Crystal; Symmetry; Functional; K_0 [GPa]
Al5P2As2Sb; I-4m2; GFN1-xTB (tight binding); 69
BaMgOS; P6_3mc; hybrid DFT (HSE06); 56